First-principles data

According to PBEsol, a sheet of Pb2CrWTe6 has a mean distance to the nearest neighbour of 2.762 Å, a height between the outermost atoms of 3.525 Å, a lattice constant a of 6.970 Å and a mean distance from the Pb site to its 4 nearest neighbours of 3.148 Å.

According to PBE, In1 K2 Tl1 [No. 216] (-2.4% uniaxial strain along [110], other dimensions held) has a mean distance to the nearest neighbour of 3.481 Å, a shortest distance from K to its first shell of neighbours of 3.504 Å and a longest distance from K to its first shell of neighbours of 3.542 Å.

According to PBEsol, CoRuNi2Ge4 [Pm] (+2.4% uniaxial strain along [010], other dimensions held) has a mean distance to the nearest neighbour of 2.369 Å, a shortest distance from Co to its first shell of neighbours of 2.375 Å and a longest distance from Co to its first shell of neighbours of 2.561 Å.

According to PBEsol, rhombohedral BaTiO3 (+1.6% uniaxial strain along [0001], other dimensions held) has a mean distance to the nearest neighbour of 2.056 Å, a shortest distance from O to its first shell of neighbours of 1.873 Å and a longest distance from O to its first shell of neighbours of 1.873 Å.

At the PBEsol level, a sheet of TaMoSe4 (-2.4% biaxial strain in its plane) shows a mean distance to the nearest neighbour of 2.534 Å, a height between the outermost atoms of 3.418 Å, a shortest distance from Ta to its first shell of neighbours of 2.545 Å and a longest distance from Ta to its first shell of neighbours of 2.555 Å.

At the r2SCAN level, C1 Hf1 N2 Nb2 [No. 156] (+4.5% shear strain between [1-100] and [0001]) shows a mean distance to the nearest neighbour of 2.179 Å, a shortest distance from C to its first shell of neighbours of 2.195 Å and a longest distance from C to its first shell of neighbours of 2.268 Å.

According to r2SCAN, Ag3Cu3AlSn [Pm] (+3.6% biaxial strain in the (001) plane, other dimensions held) has a mean distance to the nearest neighbour of 2.707 Å, a shortest distance from Ag to its first shell of neighbours of 2.771 Å and a longest distance from Ag to its first shell of neighbours of 3.102 Å.

At the PBE level, Co1 Ni1 W2 [No. 47] (on the lattice of W2PtNi) shows a mean distance to the nearest neighbour of 2.688 Å and a mean distance from the Co site to its 12 nearest neighbours of 2.740 Å.

At the PBEsol level, Cd1 Mg1 Te2 [No. 160] (+1.5% biaxial strain in the (0001) plane, other dimensions held) shows a mean distance to the nearest neighbour of 2.819 Å, a shortest distance from Te to its first shell of neighbours of 2.811 Å and a longest distance from Te to its first shell of neighbours of 2.842 Å.

According to PBEsol, BaSrMn2O6 [P63/mmc] (+3% biaxial strain in the (0001) plane, other dimensions held) (remark: not the ground state) has a mean distance to the nearest neighbour of 2.104 Å, a shortest distance from O to its first shell of neighbours of 1.911 Å and a longest distance from O to its first shell of neighbours of 1.938 Å.

At the PBE level, LaTiO2Se [P4/mmm] (on the lattice of LaTiO2S) shows a mean distance to the nearest neighbour of 2.247 Å and a mean distance from the Se site to its 2 nearest neighbours of 2.397 Å.

At the r2SCAN level, CdHfO3 [Pm-3m] (remark: doubtful) shows a mean distance to the nearest neighbour of 2.197 Å and a mean distance from the Hf site to its 6 nearest neighbours of 2.029 Å.